First-principles data

[PBEsol ΔSCF on r2SCAN+rVV10 geometries] HfO2(001) (monoclinic, hydroxylated, bridging OH at 7.6 nm⁻²), surface Hf atom (bonded to 6 O, and to N of the adsorbate; 1.1 Å below the adsorbate-free surface's top heavy atom; one of 2 alike) beside the adsorbed product of the step O-H* + Ta(NMe2)5 → O-Ta(NMe2)4* + HNMe2, at a coverage of 0.95/nm² (remark: its lab check passed, but had no case like this; its calibration, in a metal, may not carry over; the product may have lower forms; less sure for a transition metal in a compound): core-level Hf 4f7/2 binding energy (from the vacuum level of the adsorbate-free surface, calibrated to one measured line) = 20.79 eV